Fe3 Zn1 in #123 | r2SCAN+SOC | DOS near EF (about ±0.2 eV) 0.516 states/eV per atom | maximum spin magnetic moment on a single atom 2.892 Bohr magnetons | maximum magnitude of the site-projected orbital moment 0.043 Bohr magnetons
Ga5PAsSb3 in Imm2, at 1 GPa | PET-OMAD-S (machine-learned potential) | V/N 25.0 Å³/atom
full-Heusler VMn2Si, at 7.5 GPa | HISS (remark: without LO-TO splitting) | maximum zone-center phonon frequency (no LO-TO splitting) 413 cm⁻¹
SrZnSi2N4 in I-4 | WC | harmonic mean of the directional hole effective masses 1.665 mₑ
Ru3Cu2Ag in P3m1 | MACE-MPA-0 (machine-learned potential) | elastic stiffness constant C44 55.05 GPa | Poisson's ratio νH in the Hill approximation 0.312 | longitudinal acoustic velocity (polycrystalline average) 5.140 km s⁻¹ | S-wave velocity of the polycrystalline material 2.687 km s⁻¹ | Debye temperature from elastic constants 370.9 K
Ge7Si3 in R3m, +1.6% biaxial strain in the (11-20) plane | HSE06 | calculated band gap Eg 0.81 eV
Cu1 Ga1 Mg2 Te4 in #121 | HSE06 | calculated band gap Eg 1.88 eV
Bi4 Ga4 Hg1 Se1 in #160 | PBEsol | V/N 31.2 Å³/atom
Si1 Ta2 in #140, uniaxially strained by +2.4% along [100] | HSE06 | DOS near EF (about ±0.2 eV) 0.375 states/eV per atom | strain energy 6.369 meV/atom | uniaxial stress σ (positive in tension) 5.602 GPa
Al1 Co4 Ge1 In2 in #47, (001) in-plane biaxial strain of +4.5%, no out-of-plane cell relaxation | r²SCAN | lowest q = 0 optical phonon frequency ν_opt (minus sign if imaginary) 24.73 cm⁻¹
ordered AlP0.75As0.25 in #115, uniaxially strained by +0.8% along [100] | revTPSS | V/N 21.2 Å³/atom
Al2Te3 in Imm2 | mTASK | calculated band gap Eg 2.41 eV; vs experimental value: Al2Te3 (phase not stated): band gap = 2.5 eV